DFT results

a-HfO2 functionalized with OH at 6.7 groups/nm², Mo atom (bonded to O and 4 Cl, and to O of the surface) of intact adsorbed MoOCl4, coverage 0.84 per nm² by r2SCAN ΔSCF on r2SCAN+rVV10 geometries (remark: its lab check passed, but had no case like this; one small patch, and a learned potential made the glass; its calibration, in a metal, may not carry over; at best metastable, as a reacted form is lower; a bond of the surface opens; less sure, as electrons probably drifted into a level that the hole pulls down; functionals disagree widely; less sure for a transition metal in a compound) -> BE(Mo 3d5/2) relative to E_vac of the surface prior to adsorption (single-line experimental calibration) 237.42 eV
vacant O site near the interface of (001)-oriented monoclinic HfO2 on amorphous SiO2, 5.9 Å into the monoclinic HfO2 from interface 1, total charge +1, reaction: H in the O vacancy → the vacancy + H on a nearby anion by r²SCAN (remark: one path at one site in one model; not checked against measurements) -> energy of reaction (final minus initial state) 2.93 eV
reaction Co(tmeda)Cl* → Co(tmeda)* + Cl* on Co/Si-terminated CoSi(100), tmeda: tetramethylethylenediamine by r2SCAN+rVV10//rev-vdW-DF2 (remark: this method puts whole depositions too far uphill; the slab's lower magnetic state isn't used) -> ΔE of reaction with adsorbates at infinite separation 0.57 eV
Fe(acac)3 adsorbed on α-cristobalite SiO2(101) with 4.9 single silanols per nm², coverage 0.61 per nm², intact by r2SCAN+rVV10 -> smallest H-acceptor separation among surface-donated O-H···O hydrogen bonds 1.69 Å, largest change in Fe-O bond length on adsorption 0.070 Å, largest change in C-O bond length on adsorption 0.016 Å
wet-etch reaction in which HF in water breaks the Si-Si bond of silicon modeled as a SiF3-SiH3 cluster, 3 further explicit waters, etchant at 1 mol/L, associative path by ωB97M-V/SMD//B3LYP-D4 (remark: this method missed its lab check; the change with temperature is unreliable; a lower path may exist) -> Gibbs energy of activation at 80 °C taken as the largest increase from the reactants or any preceding minimum 111.3 kJ mol⁻¹, log10 of the per-bond transition state theory rate in s⁻¹ at 80 °C in 1 M etchant -3.6
diamond cubic Si (space group #227), Sn-N pair (Sn_Si–N_Si), charge 0, spin 1/2, about C3v symmetry, nucleus: Si with 3 Si at 2.33 to 2.34 Å and 1 Sn at 2.54 Å, 2.54 Å from the atom with the most spin, mean of 3 alike by HSE06 -> spin density integrated over the atom's Voronoi cell 0.042 electrons, p contribution to the site's PAW-sphere spin magnetisation 0.007 electrons, d-orbital spin population in the atom's PAW sphere 0.003 electrons
TiN(111), with a full layer of O in the places of the next N, and H on one O in three, reaction O-H* + SiMe3(NMe2) → O-SiMe3* + HNMe2 (first ligand exchange), 0.93 nm² cell by r2SCAN+rVV10 (remark: the saddle covers only a later part of the step) -> TS distance between the H and N atoms that become bonded 1.02 Å, TS distance between the Si and O atoms that become bonded 1.97 Å, R(O-H) in the transition-state geometry, bond broken 1.79 Å, R(Si-N) in the transition-state geometry, bond broken 2.07 Å, lower bound on the imaginary frequency of the transition state 78 cm-1
gaseous CdBr2, name: cadmium dibromide by B2GP-PLYP-D3(BJ)//ωB97X-D3(BJ) -> vertical IP 10.59 eV